## ordered Sr1.5Ca2.5NiS6 (space group R32)
HSE06 hybrid DFT results
average volume per atom: 22.1 A^3/atom